A surface Hf atom (bonded to 6 O, and to N of the adsorbate; 1.5 Å below the adsorbate-free surface's top heavy atom) beside intact adsorbed HfCp(NMe2)3 on hydroxyl-covered monoclinic HfO2(-111) with OH densities of 2.3 nm⁻² (terminal) and 2.3 nm⁻² (bridging) (adsorbed at a surface density of 0.76 × 10¹⁴ per cm²) was studied in PBEsol ΔSCF on r²SCAN+rVV10 geometries (remark: its lab check passed, but had no case like this; less sure for a transition metal in a compound), where its binding energy offset of the hafnium 4f7/2 photoemission peak from the substrate's own peak equals 0.10 eV.
A Hf atom (in Br2HHfS; bonded to S and 2 Br, and to 2 O of the surface) of the adsorbed product of the step O-HfBr3* + H2S → O-HfBr2(SH)* + HBr (earlier: HfBr4 binds at O-H and loses Br as HBr) on silanol-terminated SiO2 (α-cristobalite, (101) face) with 4.9 single ≡Si–OH sites per nm² (adsorbed at a surface density of 0.61 × 10¹⁴ per cm²) was studied in r²SCAN ΔSCF on r²SCAN+rVV10 geometries (remark: not checked against measurements; the product may have lower forms; less sure for a transition metal in a compound), where its Hf 4f7/2 BE shift from Hf with 4 bonded Br neighbors in HfBr4 vapor equals -1.01 eV, its initial-state Hf 4f7/2 chemical shift referenced to Hf bonded to 4 Br atoms in the free HfBr4 molecule equals -0.56 eV and its final-state contribution to the Hf 4f7/2 core-level shift relative to Hf bonded to 4 Br in gas-phase HfBr4 equals -0.45 eV.